SrCaMnF6 (space group P312, trigonal) was studied in r2SCAN with spin–orbit coupling, where its magnetic anisotropy constant K equals 0.018 MJ/m³ and its magnetic anisotropy ΔE equals 0.016 meV per magnetic atom.

FeRu3 (space group Pmmn, orthorhombic) was studied in r2SCAN with spin–orbit coupling, where its magnetic anisotropy constant K equals 0.18 MJ/m³.

Within r2SCAN with spin–orbit coupling, FeNi4Pt3 (space group Immm, orthorhombic) is found to have a magnetic anisotropy constant K of 0.12 MJ/m³ and a magnetic anisotropy ΔE of 0.016 meV per magnetic atom.

Within r2SCAN with spin–orbit coupling, RhPd2Pt5 (space group Fmmm) is found to have a magnetic anisotropy constant K of 5.00 MJ/m³, a magnetic anisotropy ΔE of 3.8 meV per magnetic atom, a magnetocrystalline anisotropy field μ₀H_A of 31 T, a magnetic hardness parameter of 6.23 and a theoretical maximum energy product of 32 kJ/m³.

Within r2SCAN with spin–orbit coupling, Sc5CrRu6 (space group Immm, orthorhombic) is found to have a magnetic anisotropy constant K of 0.021 MJ/m³ and a magnetic anisotropy ΔE of 0.024 meV per magnetic atom.

V2Ni9Sb (space group P4/mmm, tetragonal) was studied in r2SCAN with spin–orbit coupling, where its magnetic anisotropy constant K equals 0.0032 MJ/m³ and its magnetic anisotropy ΔE equals 0.0014 meV per magnetic atom.

Zr2FeIr2CuAl2 (space group P-4m2, tetragonal) was studied in r2SCAN with spin–orbit coupling, where its magnetic anisotropy constant K equals 2.51 MJ/m³ and its magnetic anisotropy ΔE equals 1.9 meV per magnetic atom.

Within r2SCAN with spin–orbit coupling, V2RhIr (space group Amm2, orthorhombic) is found to have a magnetic anisotropy constant K of 0.062 MJ/m³ and a magnetic anisotropy ΔE of 0.010 meV per magnetic atom.

Within r2SCAN with spin–orbit coupling, Cr2CoPt9 (space group P4/mmm) is found to have a magnetic anisotropy constant K of 0.63 MJ/m³ and a magnetic anisotropy ΔE of 0.23 meV per magnetic atom.

Within r2SCAN with spin–orbit coupling, CaMn6SiO12 (space group I41/acd) is found to have a magnetic anisotropy constant K of -0.31 MJ/m³ and a magnetic anisotropy ΔE of -0.069 meV per magnetic atom.

HfFe4Si2 (space group Pnnm, orthorhombic) was studied in r2SCAN with spin–orbit coupling, where its magnetic anisotropy constant K equals 0.15 MJ/m³ and its magnetic anisotropy ΔE equals 0.021 meV per magnetic atom.

Within r2SCAN with spin–orbit coupling, BaEuAg2Te2F2 (space group P4mm, tetragonal) is found to have a magnetic anisotropy constant K of -0.43 MJ/m³ and a magnetic anisotropy ΔE of -0.51 meV per magnetic atom.

Within r2SCAN with spin–orbit coupling, Y6FeGa2 (space group P-62m, hexagonal) is found to have a magnetic anisotropy constant K of 0.037 MJ/m³ and a magnetic anisotropy ΔE of 0.053 meV per magnetic atom.

Within r2SCAN with spin–orbit coupling, LaVOSe2 (space group C2/m, monoclinic) is found to have a magnetic anisotropy constant K of 0.038 MJ/m³ and a magnetic anisotropy ΔE of 0.023 meV per magnetic atom.

Within r2SCAN with spin–orbit coupling, Zr2Co2Ag (space group P4/mbm) is found to have a magnetic anisotropy constant K of -0.10 MJ/m³ and a magnetic anisotropy ΔE of -0.027 meV per magnetic atom.

Within r2SCAN with spin–orbit coupling, NiPd4Cu (space group P4/mmm) is found to have a magnetic anisotropy constant K of -0.34 MJ/m³ and a magnetic anisotropy ΔE of -0.18 meV per magnetic atom.